Simulation summary

optB88-vdW//rev-vdW-DF2 run on surface step CH3NC(CH3)NCH* + O* → CH3NC(CH3)NC* + OH* on the (111) face of copper (remark: the same calculation in rev-vdW-DF2 missed its lab check) finished: reaction barrier referenced to the separately adsorbed reactants = 0.80 eV